Simulation summary

Q: What does HSE06 with spin–orbit coupling give for p-type transport in WNiP2 in P63/mmc, No. 194?
A: The thermoelectric power at 900 K and a carrier density of 1e+18 cm⁻³ is -8 μV/K, the thermoelectric power at 900 K and a carrier density of 1e+19 cm⁻³ is -8 μV/K, the thermoelectric power at 900 K and a carrier density of 1e+20 cm⁻³ is -7 μV/K and the thermoelectric power at 900 K and a carrier density of 1e+21 cm⁻³ is -2 μV/K.